HISS run on Al3Mn, (100)-oriented slab, slab thickness of about 9 Å finished: density of states within about 0.2 eV of the Fermi level = 0.281 states/eV per atom, spin polarisation near the Fermi level = 21.63 %, largest spin moment on one atom = 3.959 μB
SevenNet-l3i5 (machine-learned potential) run on Sc3Pd2Cu (P4/mmm) finished: bulk modulus = 105 GPa
BEEF-vdW run on Ti2Co2Pd (P4/mbm), (100) surface, 13.5 Å film finished: density of states within about 0.2 eV of the Fermi level = 1.000 states/eV per atom
PET-OMat-S (machine-learned potential) run on AlFeMnV (F-43m) finished: volume = 11.9 Å³ per atom
DFT (PBEsol) run on V3C (Cmcm), S substituting for C, 1 in 6 finished: density of states within about 0.4 eV of the Fermi level = 0.568 states/eV per atom
vdW-DF3-opt1 run on AgZnCuY3 (I4/mmm) finished: formation energy = -0.34 eV per atom
PET-MAD-S 1.6+D3(BJ) (machine-learned potential) run on AlInSbAs (P3m1) finished: formation energy = -0.31 eV per atom
PBEsol+DMFT run on α-As2Te3 (C2/m), Nb substituting for As (3-fold site), 1 in 12 finished: largest lasting moment of a d shell in the paramagnet = 0.660 μB, largest instantaneous moment of a d shell = 1.841 μB
r2SCAN meta-GGA run on MoHfGe (Pnma), (0 0 1) slab, 12.4 Å thick finished: work function = 4.35 eV
r2SCAN meta-GGA run on Ti5C3P2 (R-3m), O dopant on a C site (site 1 of 2), 1 out of 12 finished: density of states within about 0.4 eV of the Fermi level = 0.375 states/eV per atom
r2SCAN meta-GGA run on AgMo6 (Fmmm), (0 1 0) slab, 10.9 Å thick finished: surface energy = 2.57 J/m²
optPBE-vdW run on Ta8Rh2GaSn (P422) finished: density of states within about 0.4 eV of the Fermi level = 0.896 states/eV per atom
r2SCAN+SOC run on In2CdSiAs4 (I-42m), neutral As vacancy, 32-atom cell, μi = μi(pure element) (remark: doubtful: it includes the strain energy of another functional's geometry) finished: formation energy = 2.89 eV
r2SCAN meta-GGA run on ordered Sn0.125Ge0.25Si0.625 (P-42m) finished: shear modulus (Hill average) = 58.12 GPa, Young's modulus (Hill average) = 140.8 GPa, elastic constant C11 = 139.8 GPa, elastic constant C12 = 51.50 GPa, elastic constant C13 = 51.92 GPa, elastic constant C33 = 140.3 GPa
r2SCAN+SOC run on Os2B3 (P6_3/mmc), Mo dopant on an Os site, 1 out of 16 (remark: doubtful: it includes the strain energy of another functional's geometry) finished: substitution energy = -0.88 eV
r2SCAN meta-GGA run on Ti5Ge2Si (Fmmm), neutral Si-on-Ti antisite (11-fold site), 32-atom cell, from the pure elements finished: formation energy = 1.51 eV